We ran r2SCAN+rVV10 on a-SiCN:H (43 at.% Si, 21 at.% C, 27 at.% N and 9 at.% H, ρ = 2.429 g/cm³) (remark: a learned potential made the glass) and found that its mean normal stress (positive in compression) is -8.9 GPa.